Simulation summary

Compound & Symmetry & Case & Method & V/N [Å³/atom] \\
\hline
half-Heusler ScPtSb & - & - & PET-OMAD-S (machine-learned potential) & 21 \\
SnTiSSe$_3$ & P3m1, trigonal & - & optB88-vdW & 24 \\
BaCaS$_2$ & R$\bar{3}$m, rhombohedral & -0.8% (0001) biaxial strain & r²SCAN & 28 \\
SnPbSi2 & R3m & - & HSE06 & 28 \\
LiBaGaSb$_2$ & I$\bar{4}$m2, tetragonal & - & PBEsol & 27 \\
Mo$_3$W$_2$Al & P4/mmm, tetragonal & - & r²SCAN & 16 \\
Ag$_5$InSb & P4/mmm, tetragonal & - & WC & 20 \\
CdZn$_2$SeTe$_2$ & P3m1, trigonal & - & TM & 28 \\